r2SCAN gives Mg3Pd12Ag (P4/mmm) a D(E_F) of 0.94 per eV per atom. r2SCAN gives MgSiAsP (I212121) an effective hole mass along the crystallographic c axis of 0.35 m_e, a hole eff. mass (a direction) of 0.61 m_e and a m_h* (∥ b) of 0.63 m_e. r2SCAN predicts that ZnAu₂Sr₅ (I4/mcm) has a volume of 34 Å^3/atom. r2SCAN predicts that CuPd₂Sc (Fm-3m) has an ε_1 at 633 nm of 3.1 and an imaginary dielectric function ε_2(633 nm) of 12. r2SCAN predicts that Zr2PdPt9 (P4/mmm) has a formation enthalpy of -0.8 eV atom⁻¹. r2SCAN gives CuIrZr₂ (P2₁/m) a 4d-projected electron count per Zr site in the occupied bands of 3.1, a barycentre of the filled part of the Zr 4d band referenced to the Fermi energy of -2.42 eV, a 5d-projected electron count per Ir site in the occupied bands of 8.0, a barycentre of the filled part of the Ir 5d band referenced to the Fermi energy of -3.25 eV, a 3d-projected electron count per Cu site in the occupied bands of 9.6 and a barycentre of the filled part of the Cu 3d band referenced to the Fermi energy of -3.52 eV. r2SCAN gives Ir4InB4 (P42/n) an ω_p of 2.38 eV, a Fermi-surface rms average of v_F of 3.92 ×10⁵ m/s, a product of electrical resistivity ρ and carrier mean free path λ of 35.7 ×10⁻¹⁶ Ω m², a minimum plasma energy ħω_p of 1.95 eV, a largest principal value of ω_p of 3.05 eV and a best-axis ρλ of 23.0 ×10⁻¹⁶ Ω m². r²SCAN+U predicts that Np₃K₅O₁₂ (P-62m) has a modulus of the Np atomic spin moment with SO coupling of 0.60 Bohr magnetons. HSE06 gives Mg₂SeS (R-3m) a calculated direct band gap of 3.71 eV, a calculated E_g^SOC of 2.75 eV and a calculated SOC-corrected minimum direct gap of 3.60 eV. r²SCAN + spin-orbit coupling gives CdCa₂P₂ (Cmc2₁) a VB spin splitting of 0.00 meV and an energy separation of the spin-split conduction bands of 0.00 meV. r2SCAN gives Eu2Mo3O12 (Pba2) a formation enthalpy of -2.5 eV atom⁻¹. r2SCAN gives Cu₄Hf₃Ge₂ (P-62m) a 5d-projected electron count per Hf site in the occupied bands of 3.2, a barycentre of the filled part of the Hf 5d band referenced to the Fermi energy of -2.75 eV, a 3d-projected electron count per Cu site in the occupied bands of 9.7, a barycentre of the filled part of the Cu 3d band referenced to the Fermi energy of -3.53 eV, a 4s-projected electron count per Ge site in the occupied bands of 1.3 and a barycentre of the filled part of the Ge 4s band referenced to the Fermi energy of -9.77 eV. r²SCAN+rVV10 gives RbGeSbSe₃ (P2₁/m) a calculated direct band gap of 1.11 eV and a calculated E_g^SOC of 0.87 eV. r2SCAN predicts that Ru₃Y₂Ge₅ (Ibam) has an average interband contribution to Im(ε) in the 800–2500 nm range of 25. r²SCAN shifted to the HSE06 gap gives YbLi₂GeO₂S₂ (C2) a calculated onset energy in excess of the band gap E_g of 0.23 eV, a photon energy hν at the 10 per micron onset of direct absorption of 2.77 eV, a direct optical absorption coefficient α at λ = 589 nm of 0.00 per μm and a maximum theoretical PV efficiency for a 0.5-micrometer-thick absorber (direct absorption only) of 11.8 %. r²SCAN+rVV10 predicts that C₃H₉IN₆O (P-1) has a 2p-projected electron count per N site in the occupied bands of 3.7, a centre of gravity of the occupied N 2p states with respect to the top of the valence band of -5.02 eV, a 5p-projected electron count per I site in the occupied bands of 5.7 and a centre of gravity of the occupied I 5p states with respect to the top of the valence band of -0.34 eV. r2SCAN gives RuZr₃ (Cmcm) a ρλ figure of merit along the worst transport axis of 21.3 ×10⁻¹⁶ Ω m². r2SCAN predicts that Pd₁₃Sb₂ (P-1) has a Pd 4d partial density of states at the Fermi level per eV per Pd atom of 0.54, a Sb 5s partial density of states at the Fermi level per eV per Sb atom of 0.14 and a Sb 5p partial density of states at the Fermi level per eV per Sb atom of 0.30. r²SCAN shifted to the HSE06 gap predicts that CrAl₆Sr₄O₁₆ (I-4m2) has a static index of refraction (electronic only) of 1.65, an ε_inf of 2.72, an optical constant n at 589 nm of 1.68, a birefringence Δn at long wavelengths of 0.003, a Δn at 589 nm of 0.003 and a ν_d of 33. r2SCAN predicts that Sr₄Si₂O₇F₂ (P2₁/c) has an energy separation between the two highest valence bands of 0.00 eV. r2SCAN gives Sn₄Co (Fdd2) an unscreened Drude plasma energy of 3.67 eV, a minimum Drude plasma frequency over polarization directions of 3.13 eV, an energy of the lowest plasmon mode of 13.86 eV, a −Re(ε)/Im(ε) at a wavelength of 633 nm of 0.10, a solar absorptance of an opaque sample of 34 % and a VLT (10 nm film) of 11 %. r²SCAN+rVV10 gives Mg₂NaRbSb₂ (P4mm) an effective mass of holes in the a–b plane of 0.40 m_e and an effective hole mass along the crystallographic c axis of 29 m_e. r²SCAN+rVV10 gives Y₂CaTe₃ (Immm) a density of states at the Fermi level with spin-orbit coupling of 0.44 per eV per atom. r²SCAN+rVV10 predicts that TlLi₃Na₂Br₆ (C2/m) has a density of states effective mass for electrons of 1.4 m_e, a conduction-band effective DOS at 300 K of 3.9e+19 cm⁻³, an energy distance from the lowest conduction band to the next of 1.25 eV, an effective hole mass of 0.94 m_e, a valence-band density-of-states effective mass of 1.8 m_e and a hole effective density of states (Nv) at 300 K of 6.3e+19 cm⁻³.